Simulation summary

## InGaZnO<sub>4</sub> in the amorphous phase, O atom (bonded to 1 In and 3 Zn; 3.08 Å from the defect) at interstitial H (charge +1; as a hydroxyl; nearest metals Ga at 2.5 Å, In at 2.6 Å, In at 2.7 Å, In at 2.9 Å and Ga at 2.9 Å)
LAK on r2SCAN geometries results
remark: such values missed their lab check; a learned potential made the glass; includes a lasting rearrangement of the glass
quadrupole coupling C_Q of ¹⁷O: -0.96 MHz